DFT results

| formula | system | theory | remark | reaction energy for passivating the defect with HF and liberating 1/2 H2, Fermi level at the middle of the amorphous InGaZnO4 band gap (exothermic negative) [eV] |
|---|---|---|---|---|
| N on O's site with added F near the interface of amorphous Al2O3 on amorphous InGaZnO4 | 2.5 Å into the amorphous InGaZnO4 from interface 1 | HISS | one site in one model; includes a wider rearrangement of the stack; an unsure charge correction; not checked against measurements | 0.80 |